First-principles data

Q: What does r2SCAN+rVV10 give for a free-standing (111) slab of polar orthorhombic (Pca21) ZrO2 with 5 cation layers (polar c axis, 46 Å² surface cell with 2 H2O adsorbed per face and 1 H⁺ moved from the P+ face to the P− face) (remark: not checked against measurements)?
A: The fraction of the bulk polar displacement present at the slab centre, along the bulk polar direction is 105 %, the magnitude of the in-plane relative cation–anion displacement in the middle of the slab is 0.242 Å and the polar displacement of cations relative to anions at the film center, toward the positive surface is 0.182 Å.

Task: estimate the r2SCAN+rVV10 result for a free-standing (100) slab of polar orthorhombic (Pca21) HfO2 with 6 cation layers (polar c axis, -1.5% in-plane biaxial strain, unpassivated) (remark: not checked against measurements).
Answer: fraction of the bulk polar displacement present at the slab centre, along the bulk polar direction 87 %, magnitude of the in-plane relative cation–anion displacement in the middle of the slab 0.267 Å and magnitude of the out-of-plane cation–anion polar displacement at the film center 0.000 Å

Task: estimate the r2SCAN+rVV10 result for a free-standing (110) slab of polar orthorhombic (Pca21) Hf0.5Zr0.5O2 with 8 cation layers (3 NH3 adsorbed for every 37 Å² of each face, alternately stacked Hf and Zr planes, polar direction parallel to c) (remark: not checked against measurements).
Answer: fraction of the bulk polar displacement present at the slab centre, along the bulk polar direction 94 %, magnitude of the in-plane relative cation–anion displacement in the middle of the slab 0.272 Å and magnitude of the out-of-plane cation–anion polar displacement at the film center 0.000 Å